First-principles data

AuCuS₃ (C2/c, no. 15), element: Au
functional: r²SCAN
mean Au 4f7/2 core-level shift due to screening: 0.12 eV